DFT results

Within r2SCAN+rVV10, polar orthorhombic Hf0.5Zr0.5O2 (space group 29) with cation-site Sr at 3.12% and compensating O vacancies on 1.56% of the O sublattice (Zr16Hf15SrO63 SQS (one configuration), (111) film, in-plane strain +3% biaxial, single domain, long axis labelled 1, polarization axis labelled 3 with its sense taken from the fluorite parent) (remark: not checked against measurements) is found to have an elastic constant C11 of 229 GPa, an elastic constant C22 of 350 GPa, an elastic constant C33 of 357 GPa, an elastic constant C23 of 103 GPa, an elastic constant C13 of 59 GPa and an elastic constant C12 of 84 GPa. polar orthorhombic (Pca21) Hf0.5Zr0.5O2 with Si on 3.12% of the cation sites and uncompensated vacancies on 3.12% of the O sites (stress-free, one quasi-random Zr16Hf15SiO62 cell, single domain, axis 1 the long one and 3 along the polarization as counted from fluorite) was studied in r2SCAN+rVV10 (remark: not checked against measurements), where its elastic constant C11 equals 359 GPa, its elastic constant C22 equals 360 GPa, its elastic constant C33 equals 367 GPa, its elastic constant C23 equals 118 GPa, its elastic constant C13 equals 105 GPa and its elastic constant C12 equals 128 GPa. Within LDA, wurtzite Al0.67Sc0.33N with Y on 16.7% of the cation sites ((0001) film at -2% biaxial strain, one quasi-random Al24Sc16Y8N48 cell, single domain) (remark: not checked against measurements) is found to have an elastic constant C11 of 261 GPa, an elastic constant C12 of 161 GPa, an elastic constant C13 of 140 GPa, an elastic constant C33 of 181 GPa and an elastic constant C44 of 81 GPa. Within HSE06, wurtzite-type GaN containing 8.33 at.% substitutional arsenic on an anion basis (unstrained single-domain Ga48N44As4 supercell) (remark: not checked against measurements) is found to have an elastic constant C11 of 328 GPa, an elastic constant C12 of 120 GPa, an elastic constant C13 of 87 GPa, an elastic constant C33 of 366 GPa and an elastic constant C44 of 90 GPa.